Formula & Space group & Case & Functional & Remark & Result \\
\hline
Si (silicon) & Fd-3m & substitutional Ir on the Si site at the Lomer dislocation core, Burgers vector 1/2⟨110⟩, line along ⟨110⟩, glide plane (001), core structure: 5/7 ring, one defect per 15.4 Å of line & r2SCAN & the crystal between the cell's cores is strongly sheared & shortest interatomic distance to Ir at the core in charge state -1 2.24 Å; Löwdin Q(Ir), core site, charge state -1 0.15 e; distance of the lowest-energy site from the dislocation core centre, charge state -1 4.7 Å; percentage excess in Voronoi volume, in the pristine core, at its preferred site in charge state -1 1.9 % \\
extra Ir atom in borosilicate glass with four B to 15 Si & - & total cell charge +1, mean over cells of the lowest-energy site & r2SCAN & this method missed its lab check; the glass is a bond-switching model & separation of the iridium atom from its closest neighbor 2.09 Å \\